DFT results

According to r²SCAN, OsPb₂LiO₆ (P2₁/c) has a magnetic polarization J of 0.091 T and a spin polarization at the Fermi level of 84 %.
According to r²SCAN, RuTi₂Hf (P4/mmm) has an imaginary part of the interband dielectric function at 0.5 eV of 59, an imaginary part of the interband dielectric function at 0.75 eV of 39, an imaginary part of the interband dielectric function at 1 eV of 28, an imaginary part of the interband dielectric function at 1.25 eV of 28, an imaginary part of the interband dielectric function at 1.5 eV of 28 and an imaginary part of the interband dielectric function at 2 eV of 25.
According to r²SCAN, Rh3GeBi2 (Cmc21) has an imaginary part of the interband dielectric function at 0.5 eV of 81, an imaginary part of the interband dielectric function at 0.75 eV of 51, an imaginary part of the interband dielectric function at 1 eV of 34, an imaginary part of the interband dielectric function at 1.25 eV of 31, an imaginary part of the interband dielectric function at 1.5 eV of 27 and an imaginary part of the interband dielectric function at 2 eV of 19.
According to r²SCAN, PuCsH₂F₆ (C2/c) has a density of states effective mass for electrons of 25 m_0, an effective density of states for electrons at T = 300 K of 3.1e+21 cm⁻³, an energy separation to the next conduction band of the same spin of 0.06 eV, a m_h* (DOS) of 26 m_0, a valence-band effective DOS at 300 K of 3.3e+21 cm⁻³ and a spacing between the uppermost valence band and the next one of like spin of 0.02 eV.
According to r²SCAN, PdNi₂Ge₂ (Immm) has an imaginary part of the interband dielectric function at 0.5 eV of 57, an imaginary part of the interband dielectric function at 0.75 eV of 34, an imaginary part of the interband dielectric function at 1 eV of 22, an imaginary part of the interband dielectric function at 1.25 eV of 19, an imaginary part of the interband dielectric function at 1.5 eV of 18 and an imaginary part of the interband dielectric function at 2 eV of 16.
At the r²SCAN+rVV10 level, YLaTe₂ (R3m) shows an electronic DOS at the Fermi energy of 0.36 per eV per atom.
According to r²SCAN+U, NaCu₂CmF₈ (I422) has an electric field gradient V_zz at Na of 0.22 ×10²¹ V/m², an electric field gradient asymmetry η at the sodium nucleus of 0.00, a magnitude of the Na quadrupole coupling constant of 0.545 MHz, a highest Na NQR frequency of 0.273 MHz, an electric field gradient V_zz at Cu of -16.0 ×10²¹ V/m² and an electric field gradient asymmetry η at the copper nucleus of 0.04.
At the r²SCAN level, IrMgGe (P4/nmm) shows a Fermi-level DOS projected onto Ir 5d orbitals (per eV per Ir atom) of 0.40, a Fermi-level DOS projected onto Ge 4s orbitals (per eV per Ge atom) of 0.056 and a Fermi-level DOS projected onto Ge 4p orbitals (per eV per Ge atom) of 0.47.